First-principles data

compound, symmetry, system, method, remark, result
Ba2NaO6Cl, Fm-3m, -, PBEsol, -, compression modulus 94 GPa
tin hafnium selenide (SnHf2Se6), -, atomically thin sheet, PBEsol, -, E_vac − E_CBM 5.35 eV
titanium rhenium silicide (TiReSi), P-62m, "(10-10) facet, 13.8 Å film", r2SCAN, doubtful: it includes the strain energy of another functional's geometry, surface energy 2.97 J/m2
AlIn2PAs2, Imm2, -, SCAN, -, hole effective mass (harmonic mean over directions) 0.156 mₑ
AlB2-type MnB2, P6/mmm, "neutral B vacancy, 24-atom cell, B-rich", PBE, -, formation enthalpy 0.74 eV
intermetallic MnZn, Pm-3m, "(110) facet, 12.7 Å film", PBE, not the ground state, net magnetization 1.55 μB per atom
TaSn2S5Se, P3m1, "Br substituting for S (site 4 of 5), 1 in 20", SevenNet-l3i5 (machine-learned potential), doubtful: it includes the strain energy of another functional's geometry, substitutional energy -0.34 eV
InGaS2, P63mc, -, PBE+D3, -, average electron effective mass 0.16 mₑ
Ba2Sr2Hf3ZrO12, P-1, -, MACE-MPA-0+D3(BJ) (machine-learned potential), -, Voigt–Reuss–Hill shear modulus 89.01 GPa; Young's modulus (Voigt–Reuss–Hill average) 224.8 GPa; largest normal-mode wavenumber at the simulation cell's Brillouin-zone center 782.3 cm-1; BaSrHf2O6–BaSrZr2O6 mixing energy (Cmcm endmembers as reference) 0.883 meV per atom; Voigt-Reuss-Hill Poisson ratio ν_VRH 0.263; aggregate compressional wave velocity V_P 6.129 km/s
In3GaN4, Cm, -, PET-OMat-S (machine-learned potential), -, mean atomic volume 15.0 Å³ per atom
Hf3TiO8, Immm, -, SevenNet-l3i5 (machine-learned potential), -, mean atomic volume 12.2 Å³ per atom
ordered LiGaTe1.5Se0.5, Fmm2, -, PET-OMat-S (machine-learned potential), -, Voigt–Reuss–Hill shear modulus 15.22 GPa; Young's modulus (Voigt–Reuss–Hill average) 39.11 GPa; largest normal-mode wavenumber at the simulation cell's Brillouin-zone center 346.8 cm-1; LiGaSe2–LiGaTe2 mixing energy (P-4m2 endmembers as reference) 6.437 meV per atom; Voigt-Reuss-Hill Poisson ratio ν_VRH 0.285; aggregate compressional wave velocity V_P 3.366 km/s